With MACE-MPA-0 (machine-learned potential), we obtain for Ba4Mg4Si3Ge (Pm) a transverse speed of sound in a polycrystal of 2.144 km/s and an elastic Debye temperature of 233.5 K.

With rigid-ion Morse (force field), we obtain for Ba4SrCaO6 (C2/m) a transverse speed of sound in a polycrystal of 2.458 km/s and an elastic Debye temperature of 306.2 K.

Calculations on Rh2CoAl3 (P4/mmm) with PBEsol yield a transverse speed of sound in a polycrystal of 3.885 km/s and an elastic Debye temperature of 553.6 K.

With SevenNet-0 (machine-learned potential), we obtain for Ti4CuNiAl6 (P-3m1) a transverse speed of sound in a polycrystal of 3.516 km/s and an elastic Debye temperature of 474.0 K.

Calculations on Hg3Zn3Se2S2Te2 (Cm) with Stillinger-Weber (force field) yield a transverse speed of sound in a polycrystal of 1.918 km/s and an elastic Debye temperature of 215.6 K.

With PET-OMat-S+D3(BJ) (machine-learned potential), we obtain for Ti4Au4AlTl3 (P-43m) a transverse speed of sound in a polycrystal of 1.950 km/s and an elastic Debye temperature of 238.6 K.

Calculations on InGa3PSb3 (P1) with PBEsol (remark: doubtful: it relaxed to a cell whose proportions differ from the given one's by over 8%) yield a transverse speed of sound in a polycrystal of 2.334 km/s and an elastic Debye temperature of 255.5 K.

With MACE-MPA-0 (machine-learned potential), we obtain for Li3AlGa2O6 (Cm) a transverse speed of sound in a polycrystal of 3.390 km/s and an elastic Debye temperature of 506.5 K.